DFT results

With r2SCAN+U, we obtain for In2CrSbO8 (space group Cmmm) a modulus of the Cr atomic spin moment with SO coupling of 1.08 μ_B.
Calculations on Ba2Pd3AuGa4 (space group P-4m2) with DFT-r2SCAN yield a ΔEf of -0.7 eV per atom.